Computed values

Within r2SCAN meta-GGA, ZnAuO₂ [P1̄] is found to have a band gap Eg neglecting spin-orbit coupling (r2SCAN) of 0.87 eV. Within r2SCAN+U+rVV10, CuGa₂Cl₈ (copper(II) tetrachlorogallate) [P2₁/c] is found to have a formation enthalpy of -1.15 eV/atom.